DFT results

Task: estimate the a mean-field microkinetic model on optB88-vdW//rev-vdW-DF2 (worse than guessing on published processes) result for thermal ALD of Mo on Mo(110) from MoF5, then HI, then H2 (doses: 10 Pa for 2 s then 100 Pa for 10 s then 100 Pa for 10 s, with 5 s purges) (remark: this model missed its lab check; no growth of Mo, with solid MoI2 favoured; that may be false, as this functional puts deposition too far uphill).
Answer: net growth per cycle of molybdenum at a deposition temperature of 100 °C 0.017 atoms/nm²